Simulation summary

SnHfS3 [Pnma], (010) surface, 5.5 Å film by PBEsol -> calculated energy band gap 1.55 eV
sodium bismuth hydride NaBiH6 [R-3], neutral Bi-on-Na antisite defect (BiNa), -1.5% biaxial strain in the (0001) plane, 32-atom supercell by PBE+D3(BJ) -> mean density of states in a window of roughly ±0.4 eV centred on EF 0.113 states/eV per atom
titanium aluminum silicide Ti4AlSi3 [Pm], substitutional Ga impurity at the Si site (GaSi) (site 2 of 3), Ga doping level: 16.7% by r2SCAN -> mean density of states in a window of roughly ±0.4 eV centred on EF 0.534 states/eV per atom
L10 NiCu [P4/mmm], (110) surface, 3.4 Å film by LDA (remark: doubtful) -> mean density of states in a window of roughly ±0.2 eV centred on EF 1.786 states/eV per atom